{"compound": "CsYSiO4", "space_group": "P21/m, No. 11", "method": "r²SCAN", "number of 2p electrons per oxygen atom in filled states": 5.1, "normalized first moment of the occupied O 2p projected density of states about the VBM [eV]": -1.88}